When the (Zr$_{Hf}$–V$_{Hf}$) defect complex in ferroelectric orthorhombic hafnium(IV) oxide is calculated with PBE0 (remark: Zr_Hf–v_Hf(0) has rearranged away from the named sites; the host may rearrange around Zr_Hf–v_Hf(0); Zr_Hf–v_Hf can rearrange into a lower defect; v_Hf(0) can rearrange into a lower defect; the host may rearrange around v_Hf(0); v_Hf can rearrange into a lower defect), the pairing energy for Zr$_{Hf}$ (q = 0) + V$_{Hf}$ (q = 0) ⇌ (Zr$_{Hf}$–V$_{Hf}$) (q = 0) (> 0 is attractive) is 0.04 eV.